r²SCAN+U, scaled to measurement gives dolomite calcium magnesium carbonate (ion: Mn2+, site: Ca) an energy of Mn²⁺'s emission from r2SCAN+U of 2.101 eV.
r²SCAN+U, scaled to measurement predicts that trigonal Cd$_2$Cl$_6$Sr in P-31m, #162 has an energy of Mn²⁺'s emission from r2SCAN+U of 2.01 eV.
r²SCAN+U, scaled to measurement predicts that monoclinic MgO$_6$Sr$_2$Te in C2/m, #12 has an energy of Mn²⁺'s emission from r2SCAN+U of 2.01 eV.
r²SCAN+U, scaled to measurement predicts that monoclinic magnesium perchlorate in P2$_1$/c, #14 has an energy of Mn²⁺'s emission from r2SCAN+U of 1.91 eV.